Relaxed structures from a DFT study of S on Te's site at the Te core of the 30° Shockley partial in ZnTe (F-43m)

They can include metastable forms and reference structures, such as a clean host or a free molecule. Learned potentials proposed many of the starting structures, and made any amorphous part.

The defect in the dipole's cell (STe287Zn288, charge +2), relaxed in r2SCAN:
576
Lattice="23.1802 -21.2111 1.0321 21.8721 21.2111 -1.1864 0 0 17.2967" pbc="T T T"
Zn 14.386 10.988 -0.455
Zn 29.384 11.068 -0.522
Te 29.379 13.701 -0.478
Te 16.904 6.56 -0.392
Zn 19.41 7.46 -0.352
Zn 26.924 7.529 -0.411
Te 19.403 10.113 -0.383
Te 26.904 10.166 -0.429
Zn 21.902 11.013 -0.377
Te 14.417 13.654 -0.446
Te 21.925 13.663 -0.353
Zn 16.93 14.53 -0.368
Zn 24.422 14.565 -0.382
Zn 24.52 3.981 -0.266
Te 24.449 6.621 -0.35
Te 24.474 17.212 -0.309
Zn 19.509 18.089 -0.266
Te 27.245 -0.453 -0.054
Zn 22.254 0.44 -0.075
Zn 29.677 0.506 -0.072
Te 24.946 -3.978 0.123
Zn 19.928 -3.108 0.119
Te 17.45 -4.008 0.184
Zn 27.44 -3.105 0.15
Zn 14.815 0.434 0.159
Te 32.587 -3.915 0.277
Te 15.018 -7.537 0.354
Zn 32.568 -6.609 0.37
Zn 9.993 -6.646 0.623
Zn 12.464 -3.262 0.558
Zn 35.127 -3.141 0.648
Te 9.965 -4.003 0.743
Te 40.171 -4.022 0.741
Zn 5.093 -3.089 0.819
Te 35.368 -0.451 0.944
Te 42.831 -0.464 0.896
Te 5.266 -0.441 0.962
Zn 40.368 0.449 0.954
Zn 2.786 0.461 1.038
Te 12.389 -0.639 1.248
Zn 9.922 0.413 1.171
Te 40.554 3.093 1.176
Zn 5.504 3.966 1.278
Zn 35.691 4.1 1.33
Te 10.498 3.015 1.41
Te 35.673 6.711 1.407
Zn 33.176 0.732 1.54
Zn 8.079 7.494 1.459
Te 33.181 3.291 1.595
Zn 30.649 7.579 1.611
Te 30.641 10.2 1.623
Zn 13.084 3.833 1.698
Te 13.103 6.512 1.658
Te 28.187 6.65 1.746
Te 15.634 10.087 1.715
Zn 25.656 11.054 1.74
Zn 28.165 14.611 1.701
Zn 28.227 4.019 1.821
Te 20.695 6.606 1.818
Zn 15.617 7.419 1.753
Zn 23.186 7.503 1.809
Te 23.166 10.147 1.783
Zn 18.139 10.983 1.773
Te 18.171 13.642 1.793
Te 25.672 13.699 1.77
Zn 20.675 14.539 1.813
Te 18.285 3.062 1.873
Te 25.781 3.087 1.905
Zn 20.775 3.964 1.9
Te 20.733 17.191 1.885
Zn 23.237 18.101 1.865
Te 23.51 -0.453 2.11
Te 30.974 -0.439 2.118
Zn 18.613 0.442 2.111
Zn 25.975 0.45 2.087
Te 16.172 -0.522 2.206
Te 26.155 -18.104 2.272
Zn 21.187 -17.212 2.305
Te 21.188 -3.984 2.29
Te 28.738 -3.968 2.34
Zn 23.673 -3.099 2.271
Te 21.249 -14.568 2.388
Te 28.747 -14.588 2.394
Zn 23.753 -13.68 2.366
Te 23.774 -11.03 2.396
Zn 18.787 -10.154 2.44
Zn 26.28 -10.157 2.411
Te 18.76 -7.513 2.427
Te 26.272 -7.5 2.382
Zn 21.251 -6.631 2.371
Zn 28.777 -6.636 2.431
Zn 16.239 -3.178 2.371
Zn 31.247 -3.118 2.388
Zn 16.308 -13.656 2.478
Te 31.292 -11.053 2.493
Te 16.289 -11.028 2.519
Zn 33.804 -10.193 2.604
Te 33.824 -7.511 2.557
Zn 13.791 -6.812 2.571
Te 13.816 -4.196 2.573
Zn 11.27 -10.169 2.687
Te 11.264 -7.544 2.737
Zn 36.345 -6.675 2.742
Te 36.398 -4.002 2.813
Zn 38.936 -3.133 2.908
Zn 8.764 -2.897 2.905
Te 6.323 -3.95 2.968
S 8.785 -0.48 3.022
Te 39.101 -0.468 3.102
Zn 6.577 0.385 3.14
Zn 36.671 0.504 3.131
Zn 44.082 0.452 3.069
Te 1.496 -0.454 3.162
Te 6.769 3.045 3.426
Zn 39.356 4.011 3.354
Te 36.849 3.127 3.465
Zn 9.289 3.953 3.581
Te 9.333 6.598 3.633
Zn 34.422 7.576 3.594
Zn 31.886 4.129 3.778
Te 31.92 6.733 3.758
Zn 11.857 7.432 3.803
Te 11.877 10.107 3.751
Zn 29.386 11.071 3.798
Te 29.387 13.702 3.84
Te 14.483 3.008 3.899
Te 16.916 6.576 3.928
Zn 26.926 7.53 3.911
Te 19.404 10.119 3.94
Te 26.905 10.166 3.893
Zn 14.384 10.983 3.868
Zn 21.902 11.013 3.946
Te 14.416 13.65 3.877
Zn 24.414 14.561 3.941
Te 29.489 3.125 3.99
Zn 16.988 3.929 4.009
Te 24.45 6.622 3.973
Zn 19.418 7.469 3.972
Te 21.919 13.661 3.97
Zn 16.929 14.527 3.956
Te 24.453 17.204 4.014
Te 12.453 -0.663 4.095
Te 22.049 3.08 4.08
Zn 24.521 3.983 4.057
Zn 19.508 18.088 4.059
Te 19.808 -0.462 4.3
Te 27.243 -0.451 4.273
Zn 14.904 0.424 4.303
Zn 22.27 0.444 4.266
Zn 29.676 0.506 4.253
Zn 24.918 -17.212 4.443
Te 22.406 -18.111 4.458
Te 24.991 -14.563 4.524
Te 22.505 -7.502 4.54
Zn 25.002 -6.628 4.534
Te 17.475 -4.014 4.542
Te 24.944 -3.975 4.451
Zn 19.946 -3.106 4.453
Zn 27.438 -3.102 4.476
Te 17.518 -14.563 4.628
Zn 20.019 -13.677 4.561
Zn 27.507 -13.695 4.557
Te 20.025 -11.033 4.598
Te 27.535 -11.036 4.578
Zn 22.523 -10.151 4.559
Te 30.057 -7.499 4.61
Zn 17.514 -6.656 4.603
Te 32.585 -3.918 4.602
Zn 15.048 -10.199 4.714
Zn 30.048 -10.174 4.654
Te 15.04 -7.576 4.739
Zn 32.565 -6.614 4.695
Zn 12.515 -3.301 4.676
Te 12.533 -11.013 4.834
Zn 10.001 -6.63 4.896
Te 9.995 -3.991 4.955
Zn 35.126 -3.143 4.973
Zn 9.906 0.297 4.99
Te 40.17 -4.025 5.065
Zn 5.068 -3.097 5.151
Te 5.201 -0.456 5.237
Te 42.833 -0.465 5.224
Te 35.368 -0.452 5.271
Zn 40.37 0.449 5.281
Zn 2.746 0.463 5.323
Te 40.551 3.094 5.503
Zn 5.519 3.95 5.597
Te 10.581 2.9 5.662
Zn 35.69 4.099 5.657
Te 35.673 6.71 5.734
Zn 8.1 7.448 5.816
Zn 33.175 0.731 5.867
Te 33.181 3.29 5.922
Zn 30.652 7.591 5.934
Te 30.647 10.213 5.946
Zn 13.128 3.804 6.018
Te 13.117 6.496 5.977
Te 15.636 10.089 6.039
Zn 28.138 14.573 6.023
Zn 28.228 4.024 6.146
Te 20.695 6.603 6.141
Te 28.191 6.655 6.07
Zn 15.62 7.421 6.078
Zn 23.184 7.496 6.133
Te 23.159 10.139 6.106
Zn 18.14 10.986 6.099
Zn 25.647 11.035 6.064
Te 18.172 13.644 6.118
Te 25.652 13.673 6.092
Zn 20.676 14.541 6.138
Te 18.283 3.068 6.197
Te 25.782 3.091 6.23
Zn 20.771 3.96 6.225
Te 20.734 17.194 6.212
Zn 23.238 18.106 6.193
Te 23.517 -0.451 6.447
Te 30.972 -0.439 6.444
Zn 18.512 0.434 6.421
Zn 25.979 0.454 6.418
Te 16.049 -0.476 6.5
Te 26.158 -18.107 6.593
Zn 21.183 -17.211 6.631
Te 21.19 -3.98 6.629
Zn 23.674 -3.097 6.602
Te 21.245 -14.566 6.715
Te 28.754 -14.6 6.712
Zn 23.749 -13.678 6.689
Te 23.771 -11.028 6.721
Zn 26.275 -10.153 6.732
Te 26.269 -7.496 6.706
Zn 21.251 -6.626 6.703
Te 28.735 -3.965 6.665
Zn 16.185 -3.121 6.674
Zn 31.245 -3.118 6.713
Zn 16.31 -13.664 6.814
Te 31.299 -11.085 6.826
Zn 18.787 -10.15 6.772
Te 18.761 -7.51 6.768
Zn 28.774 -6.632 6.752
Te 16.296 -11.039 6.868
Zn 33.802 -10.199 6.927
Te 33.824 -7.517 6.879
Zn 13.756 -6.671 6.879
Te 13.732 -4.044 6.863
Zn 11.269 -10.122 7.006
Te 11.25 -7.491 7.05
Zn 36.344 -6.678 7.065
Te 36.399 -4.004 7.137
Zn 8.761 -3.065 7.15
Zn 38.936 -3.134 7.232
Te 6.292 -4.012 7.278
Te 8.929 -0.487 7.253
Te 39.103 -0.469 7.428
Zn 6.505 0.393 7.387
Zn 44.094 0.448 7.396
Te 1.511 -0.451 7.487
Zn 36.673 0.505 7.457
Zn 39.356 4.012 7.684
Te 6.763 3.046 7.753
Te 36.849 3.128 7.792
Zn 9.35 3.75 7.873
Zn 34.421 7.592 7.914
Te 9.364 6.476 7.96
Zn 31.885 4.134 8.102
Te 31.92 6.74 8.081
Zn 11.853 7.419 8.111
Te 11.876 10.099 8.069
Zn 29.386 11.072 8.124
Te 14.488 3.012 8.239
Zn 26.925 7.528 8.237
Te 26.906 10.164 8.218
Zn 14.383 10.983 8.189
Te 14.416 13.651 8.2
Te 29.389 13.699 8.164
Te 29.488 3.127 8.315
Zn 16.971 3.934 8.329
Te 16.926 6.585 8.251
Te 24.45 6.621 8.298
Zn 19.424 7.475 8.294
Te 19.41 10.125 8.264
Zn 21.907 11.018 8.27
Te 21.923 13.666 8.294
Zn 16.929 14.529 8.28
Zn 24.418 14.566 8.264
Te 24.467 17.211 8.338
Te 12.348 -0.561 8.447
Te 22.045 3.081 8.405
Zn 24.516 3.981 8.382
Zn 19.511 18.088 8.385
Te 19.765 -0.452 8.606
Te 27.242 -0.449 8.604
Zn 22.236 0.442 8.584
Zn 29.675 0.508 8.581
Zn 14.734 0.364 8.667
Te 22.407 -18.114 8.778
Zn 24.917 -17.214 8.759
Te 24.991 -14.564 8.842
Te 24.943 -3.973 8.782
Zn 19.911 -3.094 8.775
Zn 27.437 -3.101 8.803
Zn 20.019 -13.674 8.889
Zn 27.503 -13.692 8.863
Te 20.025 -11.03 8.93
Te 27.535 -11.032 8.893
Zn 22.523 -10.148 8.887
Te 22.503 -7.499 8.87
Te 30.058 -7.493 8.927
Zn 17.492 -6.623 8.924
Zn 25.001 -6.626 8.861
Te 17.432 -3.981 8.853
Te 32.587 -3.917 8.925
Te 17.52 -14.562 8.965
Zn 30.047 -10.164 8.963
Zn 15.034 -10.148 9.031
Te 15.008 -7.517 9.041
Zn 32.568 -6.613 9.016
Zn 12.466 -3.077 9.036
Te 12.528 -10.995 9.149
Zn 10.001 -6.607 9.244
Te 9.987 -3.988 9.303
Zn 35.128 -3.143 9.296
Te 40.172 -4.022 9.39
Zn 5.091 -3.092 9.463
Te 35.369 -0.451 9.594
Te 42.843 -0.465 9.552
Te 5.228 -0.443 9.567
Zn 40.377 0.445 9.606
Zn 2.766 0.459 9.659
Te 40.557 3.089 9.825
Zn 5.504 3.988 9.889
Zn 35.691 4.11 9.98
Te 10.682 2.987 10.135
Te 35.67 6.723 10.057
Zn 8.101 7.465 10.073
Zn 33.179 0.737 10.191
Te 33.183 3.297 10.245
Zn 13.167 3.916 10.331
Te 13.15 6.577 10.303
Zn 30.65 7.589 10.26
Te 30.646 10.211 10.272
Zn 28.149 14.584 10.339
Te 28.189 6.653 10.395
Zn 15.653 7.462 10.397
Te 15.651 10.12 10.363
Te 23.164 10.144 10.431
Zn 18.155 11.003 10.422
Zn 25.652 11.043 10.387
Te 18.18 13.658 10.443
Te 25.661 13.684 10.416
Zn 11.125 0.338 10.544
Te 18.282 3.076 10.521
Zn 20.767 3.965 10.549
Zn 28.223 4.021 10.471
Te 20.698 6.609 10.466
Zn 23.186 7.501 10.457
Zn 20.685 14.55 10.463
Te 20.745 17.201 10.537
Zn 23.251 18.111 10.517
Te 25.776 3.089 10.556
Zn 25.958 0.451 10.742
Te 16.053 -0.461 10.832
Te 23.489 -0.449 10.771
Te 30.977 -0.437 10.767
Zn 18.508 0.44 10.755
Te 26.158 -18.104 10.911
Zn 23.657 -3.094 10.925
Zn 21.187 -17.214 10.952
Te 21.252 -14.57 11.036
Te 28.75 -14.571 11.024
Zn 23.755 -13.68 11.011
Te 23.777 -11.03 11.043
Te 26.274 -7.498 11.028
Zn 21.238 -6.618 11.027
Te 21.167 -3.971 10.95
Te 28.74 -3.965 10.987
Zn 16.167 -3.097 11.013
Zn 31.249 -3.117 11.036
Zn 16.303 -13.635 11.137
Te 31.301 -11.072 11.127
Zn 26.28 -10.155 11.051
Zn 18.778 -10.134 11.095
Te 18.743 -7.492 11.088
Zn 28.778 -6.632 11.073
Te 16.279 -11.002 11.19
Zn 33.807 -10.196 11.243
Te 33.827 -7.514 11.201
Zn 13.749 -6.64 11.209
Te 13.709 -4.014 11.173
Zn 11.27 -10.131 11.332
Te 11.256 -7.504 11.379
Zn 36.347 -6.676 11.388
Te 36.401 -4.002 11.46
Zn 8.791 -3.083 11.515
Te 6.307 -3.991 11.605
Zn 38.938 -3.133 11.557
Zn 44.106 0.448 11.726
Zn 6.439 0.506 11.73
Te 39.106 -0.468 11.752
Te 1.529 -0.446 11.826
Te 8.869 -0.448 11.754
Zn 36.676 0.506 11.778
Zn 39.359 4.011 12.001
Te 6.761 3.128 12.058
Te 36.851 3.129 12.111
Zn 9.328 3.962 12.179
Zn 34.423 7.596 12.242
Te 9.344 6.615 12.269
Zn 31.887 4.137 12.426
Te 31.922 6.743 12.406
Zn 11.867 7.453 12.438
Te 11.883 10.126 12.399
Zn 29.386 11.072 12.448
Te 26.905 10.165 12.542
Zn 14.392 10.995 12.517
Te 14.421 13.661 12.527
Te 29.388 13.702 12.487
Te 14.506 3.066 12.56
Te 29.49 3.128 12.638
Te 16.933 6.603 12.579
Te 24.447 6.62 12.624
Zn 19.432 7.485 12.621
Zn 26.923 7.528 12.562
Te 19.415 10.133 12.589
Zn 21.912 11.024 12.595
Te 21.93 13.672 12.619
Zn 16.935 14.534 12.606
Zn 24.425 14.572 12.589
Te 22.036 3.079 12.732
Zn 16.999 3.958 12.659
Zn 24.51 3.979 12.709
Te 24.48 17.219 12.665
Zn 19.516 18.091 12.709
Te 12.378 -0.478 12.904
Te 27.243 -0.45 12.918
Zn 22.215 0.44 12.919
Zn 29.675 0.509 12.9
Te 19.735 -0.449 12.956
Zn 14.801 0.458 12.971
Te 22.41 -18.113 13.103
Zn 24.919 -17.212 13.078
Te 24.944 -3.976 13.096
Zn 19.898 -3.091 13.104
Zn 27.437 -3.102 13.123
Te 24.996 -14.563 13.166
Zn 20.023 -13.676 13.207
Zn 27.507 -13.684 13.187
Te 20.029 -11.032 13.241
Te 27.537 -11.027 13.218
Zn 22.527 -10.151 13.205
Te 22.506 -7.502 13.183
Te 30.06 -7.494 13.249
Zn 25.004 -6.63 13.18
Te 17.412 -3.972 13.19
Te 32.588 -3.917 13.248
Te 17.523 -14.563 13.273
Zn 30.051 -10.167 13.277
Zn 17.482 -6.615 13.254
Zn 32.569 -6.612 13.339
Zn 12.441 -3.077 13.312
Zn 15.024 -10.114 13.365
Te 14.985 -7.473 13.387
Te 12.528 -10.988 13.481
Zn 10.01 -6.644 13.567
Te 10.001 -4.014 13.648
Zn 35.128 -3.142 13.619
Te 40.176 -4.018 13.715
Zn 5.104 -3.081 13.786
Te 35.369 -0.451 13.915
Te 42.846 -0.462 13.877
Te 5.257 -0.428 13.923
Zn 40.379 0.448 13.93
Zn 10.15 0.449 13.976
Zn 2.78 0.462 14.005
Te 40.557 3.093 14.148
Zn 5.493 4 14.214
Zn 35.692 4.101 14.301
Te 10.549 3.061 14.382
Te 35.674 6.713 14.376
Zn 8.085 7.501 14.419
Zn 33.176 0.733 14.51
Te 33.182 3.292 14.567
Zn 13.107 3.858 14.631
Te 13.122 6.536 14.632
Zn 30.652 7.594 14.584
Te 30.649 10.218 14.598
Te 28.191 6.657 14.719
Zn 15.631 7.437 14.724
Te 15.642 10.102 14.69
Zn 18.147 10.993 14.747
Zn 25.651 11.043 14.712
Te 25.663 13.685 14.741
Zn 28.152 14.586 14.664
Zn 28.227 4.024 14.794
Te 20.692 6.601 14.794
Zn 23.182 7.497 14.784
Te 23.162 10.142 14.756
Te 18.179 13.651 14.768
Zn 20.684 14.546 14.788
Zn 23.25 18.109 14.841
Te 18.267 3.065 14.856
Te 25.781 3.09 14.878
Zn 20.762 3.956 14.881
Te 20.745 17.198 14.861
Te 23.511 -0.454 15.079
Te 30.974 -0.439 15.088
Zn 18.448 0.429 15.105
Zn 25.974 0.452 15.059
Te 26.155 -18.1 15.236
Zn 23.669 -3.1 15.243
Te 15.951 -0.46 15.215
Zn 21.19 -17.213 15.276
Zn 23.757 -13.681 15.334
Zn 21.25 -6.628 15.343
Te 21.183 -3.982 15.259
Te 28.739 -3.967 15.309
Te 21.252 -14.569 15.359
Te 28.746 -14.562 15.357
Zn 16.309 -13.655 15.448
Te 23.777 -11.031 15.366
Zn 26.282 -10.157 15.379
Zn 18.789 -10.149 15.41
Te 18.758 -7.509 15.394
Te 26.274 -7.5 15.351
Zn 28.778 -6.635 15.395
Zn 16.154 -3.101 15.353
Zn 31.248 -3.118 15.359
Te 16.293 -11.026 15.487
Te 31.296 -11.046 15.462
Te 33.827 -7.506 15.529
Zn 33.807 -10.185 15.573
Zn 13.721 -6.565 15.557
Te 13.646 -3.901 15.556
Zn 11.274 -10.123 15.666
Te 11.25 -7.488 15.727
Zn 36.348 -6.672 15.714
Te 36.4 -3.999 15.785
Te 6.318 -3.985 15.934
Zn 8.819 -3.125 15.858
Zn 38.937 -3.131 15.88
Te 8.979 -0.475 16.141
Te 39.101 -0.467 16.072
Zn 6.5 0.462 16.102
Zn 36.671 0.506 16.101
Zn 44.107 0.45 16.052
Te 1.531 -0.447 16.157
Zn 39.358 4.011 16.325
Te 6.733 3.101 16.384
Te 36.85 3.128 16.436
Zn 9.265 3.952 16.517
Te 9.33 6.606 16.599
Zn 34.424 7.577 16.561
Zn 31.886 4.13 16.749
Te 31.92 6.735 16.728
Te 11.877 10.116 16.724
Zn 11.854 7.443 16.766
Te 14.422 2.99 16.896
Te 29.489 3.125 16.961
Zn 16.951 3.907 16.986
Te 22.048 3.077 17.053
Te 19.786 -0.465 17.239
Te 22.411 -18.112 17.429
Zn 24.922 -17.212 17.409
Te 24.993 -14.563 17.495
Zn 20.023 -13.678 17.531
Zn 27.505 -13.69 17.527
Te 27.536 -11.031 17.55
Zn 22.528 -10.153 17.53
Te 22.508 -7.504 17.508
Zn 25.006 -6.631 17.506
Te 17.521 -14.564 17.597
Te 20.029 -11.034 17.566
Zn 30.044 -10.156 17.614
Te 30.057 -7.487 17.578
Zn 17.506 -6.651 17.563
Zn 15.039 -10.169 17.656
Te 12.534 -11.011 17.798
